First-principles data

Within r2SCAN+rVV10//rev-vdW-DF2, the reaction RuO4* → RuO3* + O* on Ru(0001) precovered with 5.9 CH3 per nm² (1.02 nm² cell) (remark: the same calculation in rev-vdW-DF2 missed its lab check on clean surfaces' barriers; any barrier to entering the layer is left out) is found to have an E_TS relative to the gas-phase reactant of -4.30 eV.